DFT results

hexagonal zirconium gallium zinc carbide (Zr4GaZnC2) (space group P-6m2) by AM05 -> formation energy -0.66 eV per atom
YPdAg4 (space group F-43m) by r2SCAN meta-GGA -> computed band gap 0.00 eV
orthorhombic barium copper oxide (BaCu3O4) (space group Cmmm) by optB86b-vdW -> density of states within about 0.2 eV of the Fermi level 0.321 states/eV per atom, spin polarisation near the Fermi level 0.13 %, largest spin moment on one atom 0.227 μB
tetragonal LiLa2CuO2Se2 (space group P-4m2) by PBEsol+D3(BJ) -> hole mass (harmonic mean over directions) 0.582 m_e, shear modulus (Hill average) 51.51 GPa, Young's modulus (Hill average) 129.0 GPa, elastic constant C11 178.8 GPa, elastic constant C12 51.96 GPa
BaSrAl4O8 (space group P-31m) by DFT (PBEsol) -> electron effective mass 0.39 electron masses
tetragonal intermetallic NiCu3 (space group P4/mmm) by HISS -> density of states within about 0.2 eV of the Fermi level 0.287 states/eV per atom, mean Fermi velocity 9.603 10⁵ m/s
Ba2CuO3 (space group Immm), -1.5% biaxial strain in the (001) plane by OFR2 -> density of states within about 0.2 eV of the Fermi level 0.117 states/eV per atom
hexagonal Sc4SnC2Sb (space group P-6m2) by HSE06 hybrid DFT -> density of states within about 0.2 eV of the Fermi level 0.286 states/eV per atom, shear modulus (Hill average) 64.68 GPa, Young's modulus (Hill average) 161.0 GPa, elastic constant C11 196.3 GPa, elastic constant C12 68.31 GPa, elastic constant C13 55.09 GPa
Cr3Si (space group Pm-3n) by HSE12s+SOC -> density of states within about 0.4 eV of the Fermi level 0.473 states/eV per atom
trigonal lithium indium telluride (space group P-3m1), uniaxial strain ε = -1.5% along [11-20] by r2SCAN meta-GGA -> lowest optical phonon at the zone centre (negative if imaginary) 82.18 cm⁻¹
MgZn2S3 (space group I-4m2), at 1 GPa by PET-OMat-S (machine-learned potential) -> volume 20.8 Å³ per atom
monoclinic Cd3HgZn2Te5Se (space group Cm) by HSE06 hybrid DFT -> formation energy -0.57 eV per atom
tetragonal ordered Zn0.5Cd0.5At2 (space group I-4), superlattice with 1/1 periodicity by r2SCAN meta-GGA -> formation energy -0.81 eV per atom
trigonal zirconium titanium nitride (ZrTi5N6) (space group P-3m1) by DFT (PBEsol) (remark: without LO-TO splitting) -> highest zone-center phonon 597 cm⁻¹
tetragonal intermetallic Lu2PdAg (space group P4/mmm), uniaxial strain ε = +1.5% along [110] by vdW-DF2 (remark: doubtful) -> density of states within about 0.2 eV of the Fermi level 0.630 states/eV per atom, mean Fermi velocity 6.047 10⁵ m/s
tetragonal CaCu2SiS4 (space group I-42m), uniaxial strain ε = +1.6% along [100] by r2SCAN+D3(BJ) (remark: without LO-TO splitting) -> highest zone-center phonon 531 cm⁻¹
YFeO3 (space group R-3c), on the lattice of LaFeO3 by vdW-DF-C09 -> density of states within about 0.2 eV of the Fermi level 0.664 states/eV per atom, spin polarisation near the Fermi level -55.20 %, largest spin moment on one atom 3.453 μB
rhombohedral lead zinc sulfide (Pb3Zn2S5) (space group R-3m) by rMS-RPBEl -> hole mass (harmonic mean over directions) 0.264 m_e
tetragonal strontium rhodium silicide (SrRhSi) (space group P4/nmm) by SevenNet-0 (machine-learned potential) (remark: doubtful: it relaxed to a cell whose proportions differ from the given one's by over 8%; without LO-TO splitting) -> highest zone-center phonon 303 cm⁻¹
monoclinic CuAg2C3N3Se3 (space group Cm) by r2SCAN meta-GGA -> density 3.523 g/cm³, mean distance to the nearest neighbour 1.563 Å, lattice constant a 7.498 Å, lattice constant b 12.94 Å, lattice constant c 6.232 Å, β of the conventional cell 112.2 °
zinc blende manganese(II) telluride by PET-OMat-S (machine-learned potential) -> highest zone-centre vibration of the computed cell 187.8 cm⁻¹
trigonal LaScCN2O2 (space group P3m1) by r2SCAN meta-GGA (remark: doubtful) -> electron effective mass 1.59 electron masses
Cs2SnHgBr6 (space group R-3) by r2SCAN meta-GGA (remark: doubtful; without LO-TO splitting) -> highest zone-center phonon 145 cm⁻¹
alpha-copper indium diselenide by PBE0 -> computed smallest direct gap 1.472 eV; vs experiment: band gap 1.04 eV (chalcopyrite, 300 K)